Calculated properties

Formula & Case & Theory & Remark & Preferred charge state with E$_F$ at the top of the valence band of orthorhombic Hf$_{0.5}$Zr$_{0.5}$O$_2$ [e] & Thermodynamically stable charge state at E$_F$ = E$_{CBM}$ of orthorhombic Hf$_{0.5}$Zr$_{0.5}$O$_2$ [e] \\
\hline
H interstitial near the o-Hf$_{0.5}$Zr$_{0.5}$O$_2$(100)/a-SiO$_2$ interface & z = 2.7 Å into a-SiO$_2$ (z = 0 at interface 2), nearest bonded atoms 1 O at q = +1, 1 Si and 1 Zr at q = -1 & HISS & one site in one model; shallow levels aren't counted; its depth differs with its charge & 1 & -1 \\